Simulation summary

crystal; space group; system; method; remark; result
zinc-blende gallium(III) arsenide; -; O at the As position paired with Si at the Ga position, charge +2, Cs symmetry, local vibrational mode: the highest of 4, shared by the defect's O and Si; RPBE at r2SCAN's lattice; -; harmonic wavenumber for a supercell of 64 lattice sites with single-k-point sampling 797 cm⁻¹
amorphous oxide with a metal composition of In:Ga:Zn = 2:3:1; -; "O atom (bonded to 1 In, 2 Ga and 1 Zn; 2.42 Å from the defect) at an O vacancy (charge 0; the missing O was bonded to 1 In and 2 Ga; nearest metals Ga at 1.6 Å, Ga at 1.6 Å, In at 2.3 Å, Ga at 3.5 Å and Ga at 3.8 Å)"; HSE06 on r2SCAN geometries; "such values missed their lab check; a learned potential made the glass"; NQCC C_Q for ¹⁷O 1.41 MHz
amorphous indium-gallium oxide (1:2 In:Ga); -; O atom (bonded to 2 In and 2 Ga at 1.90 to 2.38 Å), defect-free, quenched sample 6; r2SCAN with semicore states; "such values missed their lab check; a learned potential made the glass"; NQCC C_Q for ¹⁷O -2.30 MHz
amorphous gallium-zinc oxide (5:1 Ga:Zn); -; "O atom (bonded to 3 Ga; 2.77 Å from the defect) at interstitial H (charge -1; as a hydroxyl; nearest metals Ga at 2.5 Å, Ga at 2.5 Å, Ga at 2.5 Å, Zn at 2.6 Å and Ga at 3.2 Å)"; DFT-r2SCAN; "such values missed their lab check; a learned potential made the glass; metals trap two of the electrons"; "NQCC C_Q for ¹⁷O 2.73 MHz; asymmetry parameter of the nuclear quadrupole interaction 0.26"
tantalum trialuminide; I4/mmm, tetragonal; D022 structure, in biaxial tension in (110), equal strains in the plane, free along its normal; DFT-r2SCAN; -; "length of the most stretched Ta–Al bond at 0% biaxial strain 2.710 Å; length of the most stretched Ta–Al bond at 0.8% biaxial strain 2.732 Å; length of the most stretched Ta–Al bond at 2% biaxial strain 2.764 Å; length of the most stretched Ta–Al bond at 4% biaxial strain 2.819 Å; length of the most stretched Ta–Al bond at 6% biaxial strain 2.873 Å; length of the most stretched Ta–Al bond at 8% biaxial strain 2.927 Å"
α-Al2O3; R-3c; Ca on Al's site next to a vacancy of O, in its lowest form at each charge; DFT-HSE06; not checked against measurements; "trap level Et − Ev (+1/0) 4.02 eV; pressure derivative of the (+1/0) level position above the valence-band maximum -4 meV/GPa; pressure coefficient of EC − ε(+1/0) 56 meV/GPa"
amorphous oxide with a metal composition of In:Ga:Zn = 5:1:6; -; "O vacancy holding one H (charge 0; as H on metal; the missing O was bonded to 2 In and 2 Zn; nearest metals In at 1.6 Å, In at 2.1 Å, Zn at 2.3 Å, Zn at 3.1 Å and Zn at 3.5 Å)"; HSE06 on r2SCAN geometries; "not checked against measurements; a learned potential made the glass; it may ionize in a larger cell; this form is never the stable one in HSE06"; "standard deviation of the full EPR spectrum due to In, Ga and H hyperfine splittings 771.9 mT; RMS field spread σB of the whole In, Ga and H EPR hyperfine pattern about its center of gravity (largest single-nucleus contribution excluded) 9.9 mT; PR_spin (fraction of cell, ≈160 atoms) 0.022"
Nb on Hf's site in a stack of monoclinic HfO2(010) between TiN(001) electrodes with 7.5 more O per nm²; -; 3.0 Å from the electrode's outer plane at interface 1, at a site bonded to 7 O, 9.4×10¹³ per cm²; LAK; one site in one model; "number of electrons transferred from the defect to the electrode (Bader) 0.36; Bader partial charge of Nb 2.88 e"